DFT results

At the DFT (PBEsol) level, Ag substituting for Ni (9-fold site) in GdNiZn (space group P31m) (1 in 9) shows an energy of substitution of 0.5 eV.

According to hybrid DFT (HSE06), Nb_Ti (site 2 of 2) in GaOTi3 (space group Cmcm) (1 in 18) has an energy of substitution of 0.7 eV.

At the AM05 level, In_Mg in Mg2MnO3 (space group C2/m) (1 in 8) (remark: doubtful: it includes the strain energy of another functional's geometry) shows an energy of substitution of 4.6 eV.

At the hybrid DFT (HSE06) level, S_O (4-fold site) in O12UY6 (space group R-3) (1 in 24) (remark: doubtful: it includes the strain energy of another functional's geometry) shows an energy of substitution of 4.1 eV.

At the TM level, Ge substituting for Al (6-fold site) in Ti6Al7 (space group R-3m) (1 in 28) (remark: doubtful: it includes the strain energy of another functional's geometry) shows an energy of substitution of 0.0 eV.

According to DFT (PBEsol), Zn_Al in AlMoV4 (space group P4/mmm) (1 in 4) has an energy of substitution of 0.5 eV.

According to r²SCAN+rVV10, In substituting for Al in Ga3AlNP3 (space group Pmm2) (1 in 4) has an energy of substitution of 1.1 eV.

According to OFR2, Si_As (site 1 of 2) in As2B5N3 (space group Cm) (1 in 6) (remark: doubtful: it includes the strain energy of another functional's geometry) has an energy of substitution of -0.6 eV.